Computed values

r2SCAN run on SrMo2(PO4)3 in R-3c, (10-14) surface, ending in O over O and Mo finished: mean of the two principal surface stresses (tension positive) = 0.1 N/m
r2SCAN run on Sr(AsF6)F in P-1, (001) surface, ending in F over F finished: mean of the two principal surface stresses (tension positive) = 0.6 N/m
r2SCAN run on Heusler GaRu2V, (100) slab, terminated by half a plane of Ru over VGa finished: mean of the two principal surface stresses (tension positive) = 2.7 N/m
r2SCAN run on CaCuSi3Sr in Fmmm, No. 69, (010) slab, terminated by half a plane of SrCa over CuSi3 finished: mean of the two principal surface stresses (tension positive) = -0.2 N/m
r2SCAN+U run on Ba2O10W3 in C2/m, No. 12, (100) slab, terminated by half a plane of O over O finished: mean of the two principal surface stresses (tension positive) = -0.2 N/m
r2SCAN run on AlMo2W in Ama2, No. 40, (010) slab, terminated by half a plane of Al over WMo finished: mean of the two principal surface stresses (tension positive) = 3.4 N/m
r2SCAN run on Th3Tl5 in Cmcm, No. 63, (110) slab, terminated by half a plane of Tl over Th finished: mean of the two principal surface stresses (tension positive) = 0.6 N/m
r2SCAN run on BCo6Ti2 in Fm-3m, No. 225, (111) slab, terminated by TiCo3 over B finished: mean of the two principal surface stresses (tension positive) = 1.4 N/m
r2SCAN run on AlAu in P21/m, No. 11, (110) slab, terminated by Al over Al and 2 Au finished: mean of the two principal surface stresses (tension positive) = -0.1 N/m
r2SCAN run on B2CIr2La in I4/mmm, No. 139, (110) slab, terminated by half a plane of Ir over LaB2C finished: mean of the two principal surface stresses (tension positive) = 1.1 N/m
r2SCAN+U run on K3Co2F7 in C2, (100) surface, ending in F over K finished: mean of the two principal surface stresses (tension positive) = 0.3 N/m
r2SCAN+rVV10 run on As3PSn2Zn2 in C2, No. 5, (001) slab, terminated by half a plane of As over Zn finished: mean of the two principal surface stresses (tension positive) = 1.4 N/m
r2SCAN run on A15 W, (110) slab, terminated by half a plane of W over W finished: mean of the two principal surface stresses (tension positive) = 3.9 N/m
r2SCAN run on ScPdGa2 in Cmcm, (010) surface, ending in Pd over 2 Ga finished: mean of the two principal surface stresses (tension positive) = 1.6 N/m
r2SCAN run on AlCo2Ga in P4/mmm, No. 123, (111) slab, terminated by AlCo2Ga over AlCo2Ga finished: mean of the two principal surface stresses (tension positive) = 2.8 N/m
r2SCAN+rVV10 run on Ba3GaO in Pnma, No. 62, (001) slab, terminated by 2 Ba over Ba finished: mean of the two principal surface stresses (tension positive) = 0.8 N/m
r2SCAN run on Ni2SbZr in P63/mmc, No. 194, (10-12) slab, terminated by Ni over NiZr finished: mean of the two principal surface stresses (tension positive) = 2.5 N/m
r2SCAN+rVV10 run on Bi2Er6Mn in P-62m, No. 189, (10-10) slab, terminated by Er over Bi finished: mean of the two principal surface stresses (tension positive) = 0.3 N/m
r2SCAN run on Hg2Mg in I4/mmm, No. 139, (001) slab, terminated by Hg over Mg finished: mean of the two principal surface stresses (tension positive) = 2.3 N/m
r2SCAN run on Cu2Sb2Sr in P4/nmm, No. 129, (100) slab, terminated by Cu2Sb2Sr over Cu2Sb2Sr finished: mean of the two principal surface stresses (tension positive) = 2.1 N/m
r2SCAN run on Ge3O8Sr2 in C2/m, No. 12, (100) slab, terminated by Sr over O finished: mean of the two principal surface stresses (tension positive) = -0.1 N/m
r2SCAN run on Al5Pd2Sr in Immm, No. 71, (103) slab, terminated by Pd over 2 Al finished: mean of the two principal surface stresses (tension positive) = 0.5 N/m
r2SCAN run on AsSY in Pnma, No. 62, (010) slab, terminated by AsSY over AsSY finished: mean of the two principal surface stresses (tension positive) = 0.8 N/m
r2SCAN run on CN2Ta6 in P-31m, No. 162, (10-10) slab, terminated by Ta2N over Ta2C finished: mean of the two principal surface stresses (tension positive) = 0.5 N/m